optB88-vdW run on ordered Ge₀.₅Si₀.₅O₂ (Cmmm), (010) slab, 6.1 Å film finished: ionization potential (IP) = 8.18 eV